DFT results

Within rev-vdW-DF2//r2SCAN+rVV10, H2 adsorbed on a full inhibitor layer of butanethiol (bound by BuSH → C4H9* + S* + ½ H2; 2.7 per nm²) on bare W(110) (1.48 nm² cell) (remark: r2SCAN+rVV10 missed its lab check on layers' densities and losses) is found to have a molecular E_ads, negative for exothermic adsorption of -0.08 eV.
(cyclopentadienyl)tris(dimethylamido)hafnium adsorbed on dried amorphous SiO2 with 1.4 × 10¹⁴ free OH/cm² and strained, exposed surface Si (simulation cell cross-section 1.45 nm²) was studied in HSE06-D3(BJ)//r2SCAN+rVV10 (remark: not checked against measurements; one patch of a glass that a learned potential made; the adsorbed molecule has a nearly broken bond; the slab has a lower form), where its molecular E_ads, negative for exothermic adsorption equals -3.62 eV.
Within rev-vdW-DF2//r2SCAN+rVV10, CF3C2H4SH adsorbed on amorphous Si3N4 surface with 4.3 NH2 nm⁻² and 4.3 NH nm⁻² (simulation cell cross-section 1.16 nm²) (remark: not checked against measurements; one patch of a glass that a learned potential made; the slab has a lower form) is found to have a molecular E_ads, negative for exothermic adsorption of -0.72 eV.
Tetrakis(dimethylamido)titanium adsorbed on a full inhibitor layer of acetic acid (bound by AcOH → C2H3O2* + ½ H2; 7.6 per nm²), less one molecule per cell, on clean Ru(0001) surface (simulation cell cross-section 1.57 nm²) was studied in rev-vdW-DF2//r2SCAN+rVV10 (remark: not checked against measurements), where its molecular E_ads, negative for exothermic adsorption equals -0.49 eV.